Computed values

transition-state theory on HSE06-D3(BJ)//r2SCAN+rVV10 predicts that the reaction Ru(PhEt)(Et-chd) → Ru(PhEt)* + Et-chd (Ru(PhEt)(Et-chd) = (1-ethyl-1,4-cyclohexadiene)(ethylbenzene)ruthenium) at a full inhibitor layer of acetic acid (bound by AcOH + OH* → C2H3O2* + H2O; 3.4 per nm²) on a-SiO2 slab with 4.1 surface OH per nm² (1.45 nm² surface unit cell, gas-phase pressure of 10 Pa) (remark: not checked against measurements; from a constrained structure, not a true saddle; one patch of a glass that a learned potential made; the constraint may raise the top; the slab has a lower form; the true top may be higher; with estimated vibrations) has a base-10 logarithm of the per-site net rate in s⁻¹ at 150 °C, assuming no competing reactions of -28.9, a base-10 logarithm of the per-site net rate in s⁻¹ at 250 °C, assuming no competing reactions of -23.8 and a base-10 logarithm of the per-site net rate in s⁻¹ at 350 °C, assuming no competing reactions of -20.3.

DD-PBE0 on HSE06 geometries predicts that nitrogen replacing oxygen in β-gallium oxide (q = 0, S = 1/2, 3-fold coordinated O site with a mean Ga–O distance of 1.87 Å, approximate Cs symmetry) has a total net spin on gallium atoms of -0.01 electrons, a total net spin on nitrogen atoms of 0.89 electrons and a total net spin on oxygen atoms of 0.12 electrons.

PBEsol on HSE06 geometries predicts that the mean line of the regular Ga atoms inside the GaN in a stack of SiO2 on (1-100) GaN (remark: one small model of the interface) has a 1σ site-to-site variation in initial-state ΔBE(Ga 2p) of 0.05 eV.

r2SCAN+rVV10 predicts that polar orthorhombic Pca2₁ HfO2 with Y on an Hf site paired with a vacant O site at the 180° domain wall on (100) (X_2^- mode keeps its sign across the DW, polar layers unshifted, q = +1, pair at (0, 0, 0) and (0.25, -0.25, -0.25) in the nonpolar reference cell, O_3c site, 1 pair/51 Å² of DW) has a distance from Y to its nearest bonded neighbour at the lowest-energy domain-wall site of 2.16 angstrom, a Q_B(Y), lowest-energy site at the wall of 2.24 e, a smallest Y bond length, lower-energy domain of 2.18 angstrom and a net Bader charge of Y in the lower-energy domain of 2.22 e.

rev-vdW-DF2 on r2SCAN+rVV10 geometries predicts that the reaction Si-OH + HCl → Si-Cl + H2O of one molecule with one Si-OH bond in amorphous SiO2 network averaging 1/6 OH group per Si atom (model stoichiometry Si36O75H6) (at one typical 1.62 Å bond of the attacked SiO4 unit, leaving O attached to 1 H and 1 Si, its other bond at 122° to this one) (remark: barely checked against measurements; the glass is a bond-switching model; probably about 0.2 eV too low, to judge by coupled cluster on molecules; leaves out any barrier to the bond's final parting) has a ΔE‡ (relative to the separated gas molecule and glass) of 0.99 eV and an activation energy relative to the molecule's lowest-energy state next to the bond of 1.32 eV.

ωB97M-V/SMD//B3LYP-D4 with 12 explicit outer waters and a learned potential's vibrations gives the aqueous conversion of [Zn(C7H6N2)(OH)(H2O)2]⁺ (tetrahedral, singlet, ligand bound by 1 ring N, protonated at ring N) to [Zn(C7H6N2)(OH)(H2O)3]⁺ (trigonal bipyramidal, singlet, ligand bound by 1 ring N, protonated at ring N) (balanced by liquid water; ligand, in any protonation state: benzimidazole) (remark: not checked against measurements; unsure by about 10 kJ/mol) a standard Gibbs free energy change at 25 °C of 2.0 kJ mol⁻¹.

B2GP-PLYP-D3(BJ)//ωB97X-D3(BJ) gives the gas-phase dissociative electron attachment e⁻ + Mg(NH2)(NEt2) → Mg(NH2)⁻ + NEt2 (remark: not checked against measurements) a thermochemical onset at 0 K of 2.09 eV.

r2SCAN+rVV10 predicts that Y-substituted wurtzite AlN (50% cation-site substitution) (zero stress, one Al24Y24N48 special quasirandom structure (SQS), single-domain) (remark: not checked against measurements) has an elastic modulus C11 of 207 GPa, an elastic modulus C12 of 129 GPa, an elastic modulus C13 of 115 GPa, an elastic modulus C33 of 174 GPa and an elastic modulus C44 of 76 GPa.

r2SCAN+rVV10 with PBEsol's Born charges and ε∞ gives SrTiO3 (perovskite) ((111) film at +0.5% biaxial strain, space group Cc, pseudocubic axes a ≤ b ≤ c, single domain at 0 K and fixed strain) (remark: this method missed its lab check; functionals disagree on how polar it is; seems to include a switch that may be irreversible; the cell is polar, so this may be a frozen ferroelectric's response; its symmetry isn't settled; r2SCAN+rVV10 missed a lab check of how strain shifts anatase's soft mode; omits the quantum motion that keeps real SrTiO3 non-polar) an induced out-of-plane polarisation at a field of 1 MV/cm, in the softer sense of 33.37 μC cm⁻² and a capacitive energy density at 1 MV/cm (E ⊥ film plane, softer bias direction) of 5.22 J/cm³.

r2SCAN meta-GGA gives an O atom (bonded to 1 In, 1 Ga and 2 Zn at 1.91 to 2.25 Å) in amorphous In-Ga-Zn oxide (In:Ga:Zn = 1:1:2) (defect-free, quenched sample 1) (remark: such values missed their lab check; a learned potential made the glass; the sign means little, as η is near 1) an electric quadrupole coupling constant C_Q of the O-17 nucleus of 1.59 MHz and an EFG asymmetry parameter η of 0.93.

r2SCAN+rVV10 predicts that HfCp(NMe2)3 adsorbed on Ge(100)-(2×1), with one Cl on each dimer atom (0.78 intact molecules per nm²) (remark: the gap nearly closes, so it's sensitive to the cell and method; at best metastable, as a reacted form is lower in r2SCAN+rVV10) has a Bader net charge on the adsorbed molecule or its fragments of 0.14 e and a shift in the local vacuum level above the surface upon adsorption of -0.55 eV.

ωB97M-V without VV10//ωB97X-D3(BJ) gives gaseous AlFI (name: fluoroiodoaluminium) (remark: not checked against measurements) an orientationally averaged static electronic polarizability of 10.2 Å^3.

PBE0-D3(BJ) on r2SCAN+rVV10 geometries predicts that the reaction Si-O + H2 → Si-H + H-O of one molecule with one Si-O bond in BPSG with an atomic ratio B:P:Si = 3:2:14 (modeled as Si28B6P4O75) (one representative site, d(Si–O) = 1.61 Å, ∠Si–O–Si = 137°, attacked Si bound to 4 O, leaving O to 2 Si) (remark: the same calculation in r2SCAN+rVV10 missed its lab check on reaction energies; the glass is a bond-switching model) has a reaction energy ΔE referenced to the isolated molecule and the bare glass, negative if favorable of 1.32 eV.

PBE0-D3(BJ)//ωB97X-D3(BJ) predicts that dissociative electron capture by gaseous MoF2(NH2) to give MoF(NH2)⁻ and atomic fluorine (remark: not checked against measurements; a ground state's spin is unsure) has a thermochemical onset at 0 K of 4.85 eV.

RPBE at r2SCAN's lattice predicts that gallium on a lattice site next to carbon at an interstitial site in diamond cubic silicon (space group No. 227) (charge state 0, C_2v symmetry) has a C–Si separation averaged over 2 neighbours of the defect's carbon atom (64-site supercell, single-k-point sampling) of 1.818 angstrom.

HSE06 hybrid DFT predicts that B on Ti's site in tetragonal BaTiO3 (space group P4mm) (remark: the perfect host is probably unstable at 0 K; this charge state isn't settled) has a nearest-neighbor B-O distance (charge state +3) of 1.42 angstrom, a boron displacement from the lattice site in the +3 charge state of 1.07 angstrom, a nearest-neighbor B-O distance (charge state +2) of 1.43 angstrom, a boron displacement from the lattice site in the +2 charge state of 0.86 angstrom, a nearest-neighbor B-O distance (charge state -1) of 1.37 angstrom and a boron displacement from the lattice site in the -1 charge state of 0.96 angstrom.